{"compound": "the aqueous cleavage of the Si-N bond of Si(OSiH3)2(NH2)-NHSiH3 (a cluster model of silicon oxynitride) by HF with HCl", "system": "3 further explicit waters, etchant at 1 mol/L, its parts already together, associative path", "method": "r2SCAN-D4/SMD//B3LYP-D4", "remark": "this method missed its lab check; the change with temperature is unreliable; probably overstates the barrier, as another protonated group would leave first; another path, with a much lower barrier, may be taken instead; ωB97M-V's Si-N barriers are far below those from measured etch rates", "log10 of the pseudo-first-order Eyring rate constant per bond in s⁻¹ at 80 °C and 1 mol/L preassociated etchant": 8.5}
{"compound": "the aqueous cleavage of the Sn-O bond of Sn(CH3)2(OH)-OSn(OH)2CH3 (a cluster model of a tin-oxo resist) by HCl", "system": "3 further explicit waters, etchant at 1 mol/L, its parts already together, a path on which the metal first binds the new group", "method": "r2SCAN-D4/SMD//B3LYP-D4", "remark": "this method missed its lab check; the change with temperature is unreliable; the vibrations don't confirm a saddle; a lower path may exist; the metal has fewer neighbors than in many solids, so may react far more easily than its film; the metal may hold too few waters; ωB97M-V's barriers on metals are below measured ones; forms with a further bridge, which can be much lower, were left out", "log10 of the pseudo-first-order Eyring rate constant per bond in s⁻¹ at 80 °C and 1 mol/L preassociated etchant": 9.3}
{"compound": "Hf–O bond cleavage by HCl in the hafnium silicate cluster model Hf(OH)3-OSi(OH)3 in aqueous solution", "system": "3 further explicit waters, etchant at 1 mol/L, its parts already together, a path on which the metal first binds the new group", "method": "LC-ωPBE-D3(BJ)/SMD//B3LYP-D4", "remark": "this method missed its lab check; the metal has fewer neighbors than in many solids, so may react far more easily than its film; the metal may hold too few waters; ωB97M-V's barriers on metals are below measured ones; forms with a further bridge, which can be much lower, were left out", "log10 of the pseudo-first-order Eyring rate constant per bond in s⁻¹ at 25 °C and 1 mol/L preassociated etchant": 0.5}
{"compound": "the aqueous cleavage of the Si-O bond of Si(OH)3-OB(OH)3⁻ (a cluster model of borosilicate glass) by HF with H3PO4", "system": "3 further explicit waters, etchant at 1 mol/L, its parts already together, associative path", "method": "PBE0-D3(BJ)/SMD//B3LYP-D4", "remark": "this method missed its lab check; the change with temperature is unreliable", "log10 of the pseudo-first-order Eyring rate constant per bond in s⁻¹ at 80 °C and 1 mol/L preassociated etchant": 3.5, "log10 of the pseudo-first-order Eyring rate constant per bond in s⁻¹ at 160 °C and 1 mol/L preassociated etchant": 5.1}
{"compound": "oxidative attack of aqueous ClO⁻ on the Si–Ge bond of the SiH(GeH3)(OH)–GeH3 cluster model of SiGe", "system": "3 further explicit waters, etchant at 1 mol/L, one-step oxidation", "method": "ωB97M-V/C-PCM//B3LYP-D4", "remark": "this method missed its lab check; the change with temperature is unreliable; only the oxidant's O transfer was searched, and its Cl transfer may be much faster; ωB97M-V's barriers for Ge and SiGe are far above those from measured etch rates", "log₁₀(k_TST/s⁻¹) per bond (80 °C, [etchant] = 1 M)": 5.8}
{"compound": "Zn–S bond cleavage in Zn(OH)(H2O)2-SH (a cluster model of ZnS) by H3PO4 in aqueous solution", "system": "3 further explicit waters, etchant at 1 mol/L, a path on which the metal first binds the new group", "method": "ωB97M-V/C-PCM//B3LYP-D4", "remark": "this method missed its lab check; the change with temperature is unreliable; the metal has fewer neighbors than in many solids, so may react far more easily than its film; the metal may hold too few waters; ωB97M-V's barriers on metals are below measured ones", "log₁₀(k_TST/s⁻¹) per bond (80 °C, [etchant] = 1 M)": 5.0, "log₁₀(k_TST/s⁻¹) per bond (160 °C, [etchant] = 1 M)": 6.4}
{"compound": "water-phase oxidation of Ge-H in the SiGe model cluster GeH(SiH3)2-H by H2O2 with HCl", "system": "3 further explicit waters, etchant at 1 mol/L, its parts already together, one-step oxidation", "method": "LC-ωPBE-D3(BJ)/SMD//B3LYP-D4", "remark": "this method missed its lab check; the change with temperature is unreliable; B3LYP-D4 and ωB97M-V disagree, so the saddle may be misplaced; ωB97M-V's barriers for Ge and SiGe are far above those from measured etch rates", "log10 of the pseudo-first-order Eyring rate constant per bond in s⁻¹ at 80 °C and 1 mol/L preassociated etchant": -10.6}
{"compound": "In(OH)2(H2O)-AsH2 + H2O2 reaction in water (In–As bond oxidation, cluster model of InAs)", "system": "6 further explicit waters, etchant at 1 mol/L, multistep oxidation", "method": "ωB97M-V/C-PCM//B3LYP-D4", "remark": "this method missed its lab check; the change with temperature is unreliable; probably too high, as this functional overestimates saddles with a long O-O bond; the metal has fewer neighbors than in many solids, so may react far more easily than its film; the metal may hold too few waters; ωB97M-V's barriers on metals are below measured ones", "log₁₀(k_TST/s⁻¹) per bond (80 °C, [etchant] = 1 M)": -4.2}
{"compound": "the aqueous oxidation of the Ge-Ge bond of GeH2(GeH3)-GeH3 (a cluster model of germanium) by H2O2", "system": "2 further explicit waters, etchant at 1 mol/L, one-step oxidation", "method": "LC-ωPBE-D3(BJ)/SMD//B3LYP-D4", "remark": "this method missed its lab check; the change with temperature is unreliable; ωB97M-V's barriers for Ge and SiGe are far above those from measured etch rates", "log₁₀(k_TST/s⁻¹) per bond (80 °C, [etchant] = 1 M)": -16.5}
{"compound": "oxidative attack of aqueous HO2⁻ on the Si–Ge bond of the Si(OH)F2–GeH3 cluster model of SiGe", "system": "3 further explicit waters, etchant at 1 mol/L, multistep oxidation", "method": "ωB97M-V/C-PCM//B3LYP-D4", "remark": "this method missed its lab check; the change with temperature is unreliable; another of the molecules may react from a side branch more easily; rough, as its top isn't a saddle; ωB97M-V's barriers for Ge and SiGe are far above those from measured etch rates", "log₁₀(k_TST/s⁻¹) per bond (80 °C, [etchant] = 1 M)": 5.1}
{"compound": "Si-C scission of Si(OH)3-CH2F by OH⁻ in water, modelling a low-k film before or after plasma exposure", "system": "3 further explicit waters, etchant at 1 mol/L, associative path", "method": "DLPNO-CCSD(T)/CBS//B3LYP-D4 plus ωB97M-V/SMD solvation", "remark": "this method missed its lab check; the change with temperature is unreliable", "log₁₀(k_TST/s⁻¹) per bond (80 °C, [etchant] = 1 M)": -2.6}
{"compound": "Al(OH)2(H2O)-NH2 + Br2 reaction in water (Al–N bond oxidation, cluster model of AlN)", "system": "3 further explicit waters, etchant at 1 mol/L, multistep oxidation", "method": "PBE0-D3(BJ)/SMD//B3LYP-D4", "remark": "this method missed its lab check; the change with temperature is unreliable; the metal has fewer neighbors than in many solids, so may react far more easily than its film; the metal may hold too few waters; ωB97M-V's barriers on metals are below measured ones", "log₁₀(k_TST/s⁻¹) per bond (80 °C, [etchant] = 1 M)": -2.5}
{"compound": "reaction SiH3-OH + F⁻ (Si–O cleavage, aq)", "system": "3 further explicit waters, etchant at 1 mol/L, associative path", "method": "ωB97M-V/C-PCM//B3LYP-D4", "remark": "this method missed its lab check; rough, as its top isn't a saddle", "log₁₀(k_TST/s⁻¹) per bond (25 °C, [etchant] = 1 M)": -2.3}
{"compound": "HF-containing peracetic acid (aq) oxidation of the Si-Ge bond of Si(GeH3)2(OH)-GeH3 (SiGe cluster model)", "system": "3 further explicit waters, etchant at 1 mol/L, its parts already together, multistep oxidation", "method": "r2SCAN-D4/SMD//B3LYP-D4", "remark": "this method missed its lab check; the change with temperature is unreliable; ωB97M-V's barriers for Ge and SiGe are far above those from measured etch rates", "log10 of the pseudo-first-order Eyring rate constant per bond in s⁻¹ at 80 °C and 1 mol/L preassociated etchant": 1.5}
{"compound": "the aqueous cleavage of the Sc-O bond of Sc(OH)2(H2O)-OSc(OH)2(H2O) (a cluster model of Sc2O3) by H3PO4", "system": "3 further explicit waters, etchant at 1 mol/L, a path on which the metal first binds the new group", "method": "ωB97M-V/C-PCM//B3LYP-D4", "remark": "this method missed its lab check; the change with temperature is unreliable; the metal has fewer neighbors than in many solids, so may react far more easily than its film; the metal may hold too few waters; ωB97M-V's barriers on metals are below measured ones; forms with a further bridge, which can be much lower, were left out", "log₁₀(k_TST/s⁻¹) per bond (80 °C, [etchant] = 1 M)": 6.4, "log₁₀(k_TST/s⁻¹) per bond (160 °C, [etchant] = 1 M)": 7.7}
{"compound": "Ge–H oxidation in GeH(SiH3)2–H (SiGe model cluster) by ClO⁻(aq)", "system": "3 further explicit waters, etchant at 1 mol/L, one-step oxidation", "method": "r2SCAN-D4/SMD//B3LYP-D4", "remark": "this method missed its lab check; the change with temperature is unreliable; B3LYP-D4 and ωB97M-V disagree, so the saddle may be misplaced; only the oxidant's O transfer was searched, and its Cl transfer may be much faster; ωB97M-V's barriers for Ge and SiGe are far above those from measured etch rates", "log₁₀(k_TST/s⁻¹) per bond (80 °C, [etchant] = 1 M)": 0.2}
{"compound": "reaction of the HF2⁻ anion with InF2(H2O)–NHIn(OH)2(H2O) (model compound for InN) that cleaves the In–N linkage in water", "system": "3 further explicit waters, etchant at 1 mol/L, a path on which the metal first binds the new group", "method": "LC-ωPBE-D3(BJ)/SMD//B3LYP-D4", "remark": "this method missed its lab check; the change with temperature is unreliable; the metal has fewer neighbors than in many solids, so may react far more easily than its film; the metal may hold too few waters; ωB97M-V's barriers on metals are below measured ones; forms with a further bridge, which can be much lower, were left out", "log₁₀(k_TST/s⁻¹) per bond (80 °C, [etchant] = 1 M)": 1.7}
{"compound": "Ge-H cleavage reaction between the NH2O⁻ anion and SiGe in aqueous media (cluster model: GeH(SiH3)2-H)", "system": "3 further explicit waters, etchant at 1 mol/L, direct path with no adduct", "method": "ωB97M-V/C-PCM//B3LYP-D4", "remark": "this method missed its lab check; the change with temperature is unreliable; ωB97M-V's barriers for Ge and SiGe are far above those from measured etch rates", "log₁₀(k_TST/s⁻¹) per bond (80 °C, [etchant] = 1 M)": -6.0}
{"compound": "reaction SiH(SiH3)(OH)-SiH3 + NH2O⁻ (Si-Si cleavage, aqueous, Si cluster model)", "system": "3 further explicit waters, etchant at 1 mol/L, associative path", "method": "r2SCAN-D4/SMD//B3LYP-D4", "remark": "this method missed its lab check; the change with temperature is unreliable", "log₁₀(k_TST/s⁻¹) per bond (80 °C, [etchant] = 1 M)": 6.2}
{"compound": "the aqueous cleavage of the B-O bond of B(OH)F-OSi(OH)3 (a cluster model of borosilicate glass) by F⁻ with NH4⁺", "system": "3 further explicit waters, etchant at 1 mol/L, its parts already together, associative path", "method": "LC-ωPBE-D3(BJ)/SMD//B3LYP-D4", "remark": "this method missed its lab check; the change with temperature is unreliable; rough, as its top isn't a saddle", "log10 of the pseudo-first-order Eyring rate constant per bond in s⁻¹ at 80 °C and 1 mol/L preassociated etchant": 0.6}
{"compound": "the aqueous cleavage of the Hf-O bond of Hf(OH)3-OSi(OH)3 (a cluster model of a silicate of Hf) by H3PO4", "system": "3 further explicit waters, etchant at 1 mol/L, a path on which the metal first binds the new group", "method": "LC-ωPBE-D3(BJ)/SMD//B3LYP-D4", "remark": "this method missed its lab check; the metal has fewer neighbors than in many solids, so may react far more easily than its film; the metal may hold too few waters; ωB97M-V's barriers on metals are below measured ones; forms with a further bridge, which can be much lower, were left out", "log₁₀(k_TST/s⁻¹) per bond (25 °C, [etchant] = 1 M)": 2.8}
{"compound": "the aqueous cleavage of the Si-Si bond of SiF3-Si(SiH3)(GeH3)2 (a cluster model of SiGe) by HF2⁻", "system": "3 further explicit waters, etchant at 1 mol/L, associative path", "method": "ωB97M-V/C-PCM//B3LYP-D4", "remark": "this method missed its lab check; the change with temperature is unreliable; a lower path may exist", "log₁₀(k_TST/s⁻¹) per bond (80 °C, [etchant] = 1 M)": 6.5}
{"compound": "water attack that cleaves the Zr–N bond of the oxidized zirconium nitride surface model ZrF3-NHZr(OH)3 in an aqueous medium", "system": "3 further explicit waters, in pure water, hydrolysis", "method": "ωB97M-V/C-PCM//B3LYP-D4", "remark": "this method missed its lab check; the change with temperature is unreliable; the metal has fewer neighbors than in many solids, so may react far more easily than its film; the metal may hold too few waters; ωB97M-V's barriers on metals are below measured ones; forms with a further bridge, which can be much lower, were left out", "log10 of the Eyring rate constant per bond (s⁻¹) in pure water at 80 °C": 3.1, "log10 of the Eyring rate constant per bond (s⁻¹) in pure water at 160 °C": 5.0}
{"compound": "the aqueous cleavage of the Si-Si bond of Si(SiH3)(OH)2-SiH3 (a cluster model of silicon) by HF2⁻", "system": "4 further explicit waters, etchant at 1 mol/L, associative path", "method": "r2SCAN-D4/SMD//B3LYP-D4", "remark": "this method missed its lab check; the change with temperature is unreliable", "log₁₀(k_TST/s⁻¹) per bond (80 °C, [etchant] = 1 M)": 4.6}
{"compound": "the aqueous cleavage of the Ge-Si bond of GeH2(SiH3)-SiH3 (a cluster model of SiGe) by HF2⁻", "system": "no further explicit waters, etchant at 1 mol/L, direct path with no adduct", "method": "LC-ωPBE-D3(BJ)/SMD//B3LYP-D4", "remark": "this method missed its lab check; the change with temperature is unreliable; with so few waters the barrier may be far off; ωB97M-V's barriers for Ge and SiGe are far above those from measured etch rates", "log₁₀(k_TST/s⁻¹) per bond (80 °C, [etchant] = 1 M)": -10.9}
{"compound": "Si-O bond rupture in the Si(CH2SiH3)(OH)2-OSiH3 model cluster by H3PO4-assisted water attack in aqueous solution, representing a low-k film or a silane monolayer", "system": "3 further explicit waters, etchant at 1 mol/L, associative path", "method": "ωB97M-V/C-PCM//B3LYP-D4", "remark": "this method missed its lab check; the change with temperature is unreliable", "log₁₀(k_TST/s⁻¹) per bond (80 °C, [etchant] = 1 M)": -4.3, "log₁₀(k_TST/s⁻¹) per bond (160 °C, [etchant] = 1 M)": -3.2}
{"compound": "B(OH)2-OSi(OH)3 + OH⁻ reaction in water (B–O cleavage, borosilicate glass cluster model)", "system": "no further explicit waters, etchant at 1 mol/L, associative path", "method": "PBE0-D3(BJ)/SMD//B3LYP-D4", "remark": "this method missed its lab check; the change with temperature is unreliable; with so few waters the barrier may be far off", "log₁₀(k_TST/s⁻¹) per bond (80 °C, [etchant] = 1 M)": 4.4}
{"compound": "Si-C bond-breaking step in wet etching of low-k SiCOH (modeled by the Si(OSiH3)(OH)2-CH3 cluster) by aqueous NH2O⁻", "system": "3 further explicit waters, etchant at 1 mol/L, associative path", "method": "ωB97M-V/C-PCM//B3LYP-D4", "remark": "this method missed its lab check; the change with temperature is unreliable; B3LYP-D4 and ωB97M-V disagree, so the saddle may be misplaced", "log₁₀(k_TST/s⁻¹) per bond (80 °C, [etchant] = 1 M)": -9.1}
{"compound": "reaction of the F⁻ anion with Si(OSiH3)F2–OSiH3 (model compound for SiO2) that cleaves the Si–O linkage in water", "system": "4 further explicit waters, etchant at 1 mol/L, associative path", "method": "PBE0-D3(BJ)/SMD//B3LYP-D4", "remark": "this method missed its lab check; the change with temperature is unreliable", "log₁₀(k_TST/s⁻¹) per bond (80 °C, [etchant] = 1 M)": 4.6}
{"compound": "Ge-Ge bond of the germanium cluster model GeH(OH)2-GeH3 undergoing oxidation by H2O2 plus HCl in aqueous solution", "system": "3 further explicit waters, etchant at 1 mol/L, its parts already together, multistep oxidation", "method": "r2SCAN-D4/SMD//B3LYP-D4", "remark": "this method missed its lab check; the change with temperature is unreliable; B3LYP-D4 and ωB97M-V disagree, so the saddle may be misplaced; ωB97M-V's barriers for Ge and SiGe are far above those from measured etch rates", "log10 of the pseudo-first-order Eyring rate constant per bond in s⁻¹ at 80 °C and 1 mol/L preassociated etchant": 0.5}
{"compound": "SiGe oxide etching by acid hydrolysis with H3O⁺(aq) (cluster GeF3-OSiH3, Ge-O bond broken)", "system": "3 further explicit waters, etchant at 1 mol/L, associative path", "method": "r2SCAN-D4/SMD//B3LYP-D4", "remark": "this method missed its lab check; the change with temperature is unreliable", "log₁₀(k_TST/s⁻¹) per bond (80 °C, [etchant] = 1 M)": 5.3, "log₁₀(k_TST/s⁻¹) per bond (160 °C, [etchant] = 1 M)": 4.9}
{"compound": "wet chemical oxidation of the Si-Si bond in silicon (cluster model SiH2F-SiH3) by aqueous ClO⁻", "system": "3 further explicit waters, etchant at 1 mol/L, multistep oxidation", "method": "ωB97M-V/C-PCM//B3LYP-D4", "remark": "this method missed its lab check; the change with temperature is unreliable; rough, as its top isn't a saddle; only the oxidant's O transfer was searched, and its Cl transfer may be much faster", "log₁₀(k_TST/s⁻¹) per bond (80 °C, [etchant] = 1 M)": 5.9}